First-principles data

Compound & Space group & Case & Theory & Strain energy Es [meV/atom] & Mean biaxial stress (tension positive) [GPa] \\
\hline
monoclinic Hf2BiLiO6 & C2/m, No. 12 & (001)-plane biaxial strain: +0.8% & MACE-MPA-0+D3(BJ) (machine-learned potential) & 0.679 & 0.879 \\